According to r²SCAN+rVV10, from the Fermi surface, Sc<sub>4</sub>ZrRe<sub>2</sub>C<sub>7</sub> (No. 65) has an average Drude plasma frequency of 2.79 eV. At the PBE level, NaLi<sub>2</sub> (No. 227) shows a ΔH<sub>f</sub> of 0.04 eV/atom. At the r²SCAN+rVV10 level, PdAsP (No. 9) shows a volume per atom of 18.1 Å^3/atom. According to r²SCAN, niobium diboride (No. 166) has a r2SCAN (∂p/∂T)_V at room temperature of 4.01 MPa/K.